First-principles data

Calculations on an Al–B defect pair (Al_Si–B_Si) in Si-I (charge -1, C3v symmetry, local vibrational mode: the only one, 2-fold degenerate) with HSE06 at r2SCAN's lattice yield a harmonic wavenumber (64-site cell, one k-point) of 643 cm-1.